Calculated properties

Pt interstitial migration in TaB2 (space group P6/mmm) was studied in r²SCAN, where its m_Pt, lowest-energy state equals 0 μB, its defect relaxation volume in the ground state equals 26.8 Å³ and its shortest Pt–B interatomic distance in the most stable configuration equals 2.01 Å.